We ran DFT (LDA) on Zn3YPAs2 (space group P-6m2) (+0.75% biaxial strain in the (11-20) plane) and found that its energy relative to the unstrained cell is 0.843 meV/atom and its mean in-plane stress, positive in tension is 0.808 GPa. We ran PET-OMat-S+D3(BJ) (machine-learned potential) on Cs3Cl2Br (space group Immm) and found that its lowest optical phonon at the zone centre (negative if imaginary) is 39.60 cm⁻¹. We ran vdW-DF2 on Li2AgNaH8N4 (space group C2) (+2.4% uniaxial strain along [001]) and found that its calculated band gap is 2.29 eV. When TiZrBa2O6 (space group Pmm2) is calculated with hybrid DFT (HSE06), the calculated smallest direct gap is 4.278 eV. We ran SCAN on V4CN3 (space group Pm-3m) and found that its formation energy is -0.99 eV per atom. We ran DFT (PBE) on TiZrBa2Se6 (space group Pmm2) (at 1.5 GPa) and found that its lattice constant a is 5.140 Å, its lattice constant b is 10.17 Å, its lattice constant c is 5.210 Å, its density is 5.413 g/cm³, its mean distance to the nearest neighbour is 2.712 Å and its shortest distance from Zr to its first shell of neighbours is 2.538 Å. When zincblende GaN (space group F-43m) is calculated with DFT (PBE), the mean electronic relative permittivity is 5.870. When it is measured, the electronic permittivity is 5.35 (zinc blende, single crystal, 300 K). When GeSi7 (space group R3) is calculated with rev-vdW-DF2 (remark: doubtful), the density of states within about 0.2 eV of the Fermi level is 0.105 states/eV per atom.